Calculated properties

Task: estimate the DFT (LDA) result for TaNbSe2Te2 (P3m1) (remark: doubtful: the average over energy may be far from the value at the Fermi level itself, and can even change the other way).
Answer: near-Fermi-level density of states (DOS, window half-width ≈ 0.4 eV) 0.741 states/eV per atom

Q: What does DFT-PBEsol give for TaNb5C3N3 (P-62m) (2 + 2 superlattice)?
A: The E_f is -0.97 eV/atom.

Task: estimate the DFT-HSE06 result for a 2D sheet of LaLuGeI2 (bilayer, one layer rotated by 180°, I directly above Lu) (remark: doubtful: the run may have ended in a false, metastable or unconverged electronic or spin state).
Answer: calculated minimum direct band gap 0.557 eV

Task: estimate the r²SCAN+D3(BJ) result for TaNbSeSTe2 (P3m1) ((2,2) superlattice).
Answer: E_f -0.76 eV/atom

Q: What does WC give for Ni4SiGe3 (Pm)?
A: The near-Fermi-level density of states (DOS, window half-width ≈ 0.4 eV) is 0.314 states/eV per atom.

Task: estimate the revTPSS result for NaLiSb2Se4 (Pmm2) (1 + 1 superlattice).
Answer: E_f -0.67 eV/atom

Task: estimate the PBE+D3(BJ) result for a 2D sheet of platinum dioxide (PtO2) (180°-twisted bilayer, O-on-O stacking).
Answer: calculated energy band gap 1.54 eV

Q: What does DFT (LDA) give for a 2D sheet of iron(II) bromide (FeBr2) (2L, θ = 0°, Br aligned over a deeper Br atom)?
A: The total magnetic moment per atom is 1.33 μB/atom.